First-principles data

| Compound | Space group | Case | Method | Remark | Result |
|---|---|---|---|---|---|
| Heusler Ni2ZnGe | - | - | r2SCAN + SOC | not checked against measurements | ballistic conductance per area (across the (001) plane) 1.05 ×10¹⁵ S/m²; ballistic conductance per area (across the (110) plane) 1.04 ×10¹⁵ S/m²; ballistic conductance per area (across the (111) plane) 1.05 ×10¹⁵ S/m²; ballistic conductance per area (mean over all planes) 1.04 ×10¹⁵ S/m² |
| SrNi3Ge2 | P63/mmc | - | HSE | not checked against measurements; this method has a lower state, which isn't used | ballistic conductance per area (across the (0001) plane) 0.127 ×10¹⁵ S/m²; ballistic conductance per area (across the (10-10) plane) 0.725 ×10¹⁵ S/m²; ballistic conductance per area (across the (11-20) plane) 0.707 ×10¹⁵ S/m²; ballistic conductance per area (across the (10-11) plane) 0.706 ×10¹⁵ S/m²; ballistic conductance per area (mean over all planes) 0.571 ×10¹⁵ S/m² |
| LuPd2Ge | Pnma | r2SCAN-relaxed structure, c < b < a | HSE | - | ballistic conductance per area (across the (001) plane) 0.177 ×10¹⁵ S/m²; ballistic conductance per area (across the (100) plane) 0.173 ×10¹⁵ S/m²; ballistic conductance per area (across the (010) plane) 0.290 ×10¹⁵ S/m²; ballistic conductance per area (across the (110) plane) 0.231 ×10¹⁵ S/m²; ballistic conductance per area (across the (101) plane) 0.185 ×10¹⁵ S/m²; ballistic conductance per area (across the (011) plane) 0.224 ×10¹⁵ S/m² |
| sudburyite (PdSb) | - | crystal structure from r2SCAN | r²SCAN | - | ballistic conductance per area (across the (0001) plane) 0.776 ×10¹⁵ S/m²; ballistic conductance per area (across the (10-10) plane) 0.723 ×10¹⁵ S/m²; ballistic conductance per area (across the (11-20) plane) 0.747 ×10¹⁵ S/m²; ballistic conductance per area (across the (10-11) plane) 0.730 ×10¹⁵ S/m² |
| LiBaGe2 | Pnma | r2SCAN structure, axes b < a < c | HSE | - | ballistic conductance per area (across the (001) plane) 0.0588 ×10¹⁵ S/m²; ballistic conductance per area (across the (100) plane) 0.272 ×10¹⁵ S/m²; ballistic conductance per area (across the (010) plane) 0.232 ×10¹⁵ S/m²; ballistic conductance per area (across the (110) plane) 0.227 ×10¹⁵ S/m²; ballistic conductance per area (across the (101) plane) 0.231 ×10¹⁵ S/m²; ballistic conductance per area (across the (011) plane) 0.217 ×10¹⁵ S/m² |
| BaGe3 | P63/mmc | crystal structure from r2SCAN | r²SCAN | - | ballistic conductance per area (across the (0001) plane) 0.673 ×10¹⁵ S/m²; ballistic conductance per area (across the (10-10) plane) 0.184 ×10¹⁵ S/m²; ballistic conductance per area (across the (11-20) plane) 0.190 ×10¹⁵ S/m²; ballistic conductance per area (across the (10-11) plane) 0.555 ×10¹⁵ S/m² |
| orthorhombic Mo2C | - | r2SCAN cell and atomic positions, with b > c > a | HSE | - | ballistic conductance per area (across the (001) plane) 0.734 ×10¹⁵ S/m²; ballistic conductance per area (across the (100) plane) 0.724 ×10¹⁵ S/m²; ballistic conductance per area (across the (010) plane) 0.572 ×10¹⁵ S/m²; ballistic conductance per area (across the (110) plane) 0.692 ×10¹⁵ S/m²; ballistic conductance per area (across the (101) plane) 0.745 ×10¹⁵ S/m²; ballistic conductance per area (across the (011) plane) 0.682 ×10¹⁵ S/m² |
| CaPtSb | Pnma | relaxed using the r2SCAN functional, b the shortest axis and c the longest | r²SCAN | - | ballistic conductance per area (across the (001) plane) 0.321 ×10¹⁵ S/m²; ballistic conductance per area (across the (100) plane) 0.324 ×10¹⁵ S/m²; ballistic conductance per area (across the (010) plane) 0.515 ×10¹⁵ S/m²; ballistic conductance per area (across the (110) plane) 0.463 ×10¹⁵ S/m²; ballistic conductance per area (across the (101) plane) 0.322 ×10¹⁵ S/m²; ballistic conductance per area (across the (011) plane) 0.475 ×10¹⁵ S/m² |
| B2 PdAl | Pm-3m | - | RPBE | not checked against measurements | ballistic conductance per area (across the (001) plane) 0.890 ×10¹⁵ S/m²; ballistic conductance per area (across the (110) plane) 0.903 ×10¹⁵ S/m²; ballistic conductance per area (across the (111) plane) 0.935 ×10¹⁵ S/m²; ballistic conductance per area (mean over all planes) 0.906 ×10¹⁵ S/m² |
| Zr5CdPb3 | P63/mcm | crystal structure from r2SCAN | HSE | - | ballistic conductance per area (across the (0001) plane) 0.479 ×10¹⁵ S/m²; ballistic conductance per area (across the (10-10) plane) 0.193 ×10¹⁵ S/m²; ballistic conductance per area (across the (11-20) plane) 0.197 ×10¹⁵ S/m²; ballistic conductance per area (across the (10-11) plane) 0.409 ×10¹⁵ S/m² |
| YGe3 | Cmcm | r2SCAN structure, axes c < a < b | HSE | - | ballistic conductance per area (across the (001) plane) 0.563 ×10¹⁵ S/m²; ballistic conductance per area (across the (100) plane) 0.544 ×10¹⁵ S/m²; ballistic conductance per area (across the (010) plane) 0.227 ×10¹⁵ S/m²; ballistic conductance per area (across the (110) plane) 0.538 ×10¹⁵ S/m²; ballistic conductance per area (across the (101) plane) 0.524 ×10¹⁵ S/m²; ballistic conductance per area (across the (011) plane) 0.556 ×10¹⁵ S/m² |
| YAuAl | Pnma | relaxed using the r2SCAN functional, b the shortest axis and c the longest | HSE | - | ballistic conductance per area (across the (001) plane) 0.336 ×10¹⁵ S/m²; ballistic conductance per area (across the (100) plane) 0.339 ×10¹⁵ S/m²; ballistic conductance per area (across the (010) plane) 0.544 ×10¹⁵ S/m²; ballistic conductance per area (across the (110) plane) 0.490 ×10¹⁵ S/m²; ballistic conductance per area (across the (101) plane) 0.342 ×10¹⁵ S/m²; ballistic conductance per area (across the (011) plane) 0.513 ×10¹⁵ S/m² |
| Pd5Cu5B2 | F-43m | crystal structure from r2SCAN | HSE | - | ballistic conductance per area (across the (001) plane) 0.290 ×10¹⁵ S/m²; ballistic conductance per area (across the (110) plane) 0.308 ×10¹⁵ S/m²; ballistic conductance per area (across the (111) plane) 0.311 ×10¹⁵ S/m² |
| Chevrel phase LiMo6Se8 | R-3 | r2SCAN structure | HSE | - | ballistic conductance per area (across the (0001) plane) 0.147 ×10¹⁵ S/m²; ballistic conductance per area (across the (10-10) plane) 0.176 ×10¹⁵ S/m²; ballistic conductance per area (across the (11-20) plane) 0.171 ×10¹⁵ S/m²; ballistic conductance per area (across the (10-11) plane) 0.154 ×10¹⁵ S/m² |
| Sr3Hg2 | P4/mbm | r2SCAN structure | r2SCAN + SOC | a lower, magnetic state may exist | ballistic conductance per area (across the (001) plane) 0.252 ×10¹⁵ S/m²; ballistic conductance per area (across the (100) plane) 0.177 ×10¹⁵ S/m²; ballistic conductance per area (across the (110) plane) 0.194 ×10¹⁵ S/m²; ballistic conductance per area (across the (101) plane) 0.258 ×10¹⁵ S/m²; ballistic conductance per area (across the (111) plane) 0.260 ×10¹⁵ S/m² |
| CaAu4Cd2 | I4/mmm | crystal structure from r2SCAN | GGA-PBEsol | - | ballistic conductance per area (across the (001) plane) 0.463 ×10¹⁵ S/m²; ballistic conductance per area (across the (100) plane) 0.504 ×10¹⁵ S/m²; ballistic conductance per area (across the (110) plane) 0.490 ×10¹⁵ S/m²; ballistic conductance per area (across the (101) plane) 0.474 ×10¹⁵ S/m²; ballistic conductance per area (across the (111) plane) 0.482 ×10¹⁵ S/m² |
| CaCo2Si2 | I4/mmm | - | RPBE | not checked against measurements | ballistic conductance per area (across the (001) plane) 0.538 ×10¹⁵ S/m²; ballistic conductance per area (across the (100) plane) 0.443 ×10¹⁵ S/m²; ballistic conductance per area (across the (110) plane) 0.440 ×10¹⁵ S/m²; ballistic conductance per area (across the (101) plane) 0.464 ×10¹⁵ S/m²; ballistic conductance per area (across the (111) plane) 0.447 ×10¹⁵ S/m²; ballistic conductance per area (mean over all planes) 0.477 ×10¹⁵ S/m² |
| BaPdGe3 | I4mm | crystal structure from r2SCAN | r²SCAN | - | ballistic conductance per area (across the (001) plane) 0.360 ×10¹⁵ S/m²; ballistic conductance per area (across the (100) plane) 0.497 ×10¹⁵ S/m²; ballistic conductance per area (across the (110) plane) 0.495 ×10¹⁵ S/m²; ballistic conductance per area (across the (101) plane) 0.485 ×10¹⁵ S/m²; ballistic conductance per area (across the (111) plane) 0.488 ×10¹⁵ S/m² |
| La2RhIn8 | P4/mmm | crystal structure from r2SCAN | HSE | - | ballistic conductance per area (across the (001) plane) 0.284 ×10¹⁵ S/m²; ballistic conductance per area (across the (100) plane) 0.461 ×10¹⁵ S/m²; ballistic conductance per area (across the (110) plane) 0.483 ×10¹⁵ S/m²; ballistic conductance per area (across the (101) plane) 0.450 ×10¹⁵ S/m²; ballistic conductance per area (across the (111) plane) 0.470 ×10¹⁵ S/m² |
| ScOs3B4 | Cmcm | r2SCAN structure, axes a < c < b | GGA-PBEsol | - | ballistic conductance per area (across the (001) plane) 0.361 ×10¹⁵ S/m²; ballistic conductance per area (across the (100) plane) 0.335 ×10¹⁵ S/m²; ballistic conductance per area (across the (010) plane) 0.0695 ×10¹⁵ S/m²; ballistic conductance per area (across the (110) plane) 0.325 ×10¹⁵ S/m²; ballistic conductance per area (across the (101) plane) 0.338 ×10¹⁵ S/m²; ballistic conductance per area (across the (011) plane) 0.284 ×10¹⁵ S/m² |
| FeB-type HfSi | Pnma | - | RPBE | not checked against measurements | ballistic conductance per area (across the (111) plane) 0.240 ×10¹⁵ S/m²; ballistic conductance per area (mean over all planes) 0.236 ×10¹⁵ S/m² |
| Sc3SnB | Pm-3m | crystal structure from r2SCAN | GGA-PBEsol | - | ballistic conductance per area (across the (001) plane) 0.142 ×10¹⁵ S/m²; ballistic conductance per area (across the (110) plane) 0.141 ×10¹⁵ S/m²; ballistic conductance per area (across the (111) plane) 0.145 ×10¹⁵ S/m² |
| NiGa5 | I4/mcm | crystal structure from r2SCAN | LAK | - | ballistic conductance per area (across the (001) plane) 0.513 ×10¹⁵ S/m²; ballistic conductance per area (across the (100) plane) 0.286 ×10¹⁵ S/m²; ballistic conductance per area (across the (110) plane) 0.263 ×10¹⁵ S/m²; ballistic conductance per area (across the (101) plane) 0.391 ×10¹⁵ S/m²; ballistic conductance per area (across the (111) plane) 0.353 ×10¹⁵ S/m² |
| Ca2Cu2Ga | Immm | relaxed using the r2SCAN functional, a the shortest axis and c the longest | r²SCAN | - | ballistic conductance per area (across the (001) plane) 0.222 ×10¹⁵ S/m²; ballistic conductance per area (across the (100) plane) 0.557 ×10¹⁵ S/m²; ballistic conductance per area (across the (010) plane) 0.439 ×10¹⁵ S/m²; ballistic conductance per area (across the (110) plane) 0.563 ×10¹⁵ S/m²; ballistic conductance per area (across the (101) plane) 0.532 ×10¹⁵ S/m²; ballistic conductance per area (across the (011) plane) 0.393 ×10¹⁵ S/m² |